{"compound": "A-type lanthanum(III) oxide", "system": "Ni substitutional on La, charge -1, spin 1, about C3v symmetry, nucleus: La with 7 O at 2.35 to 2.82 Å, 5.38 Å from the atom with the most spin", "method": "HSE06", "remark": "hardly checked against measurements for such a metal; the isotropic part lacks core polarization", "isotropic HFCC for lanthanum-139 [MHz]": 0.69, "lanthanum-139 axial hyperfine parameter b (with A∥ = a + 2b) [MHz]": 0.37}
{"compound": "monoclinic HfO2", "space_group": "P21/c", "system": "La on Hf's site next to Y on Hf's site, charge -1, spin 1/2, about C1 symmetry, nucleus: La with 7 O at 2.24 to 2.44 Å, part of the defect, 2.3 Å from the atom with the most spin", "method": "r2SCAN on HSE06 geometries", "remark": "this charge is never the stable one; the isotropic part lacks core polarization", "isotropic HFCC for lanthanum-139 [MHz]": 188, "lanthanum-139 axial hyperfine parameter b (with A∥ = a + 2b) [MHz]": 57.3}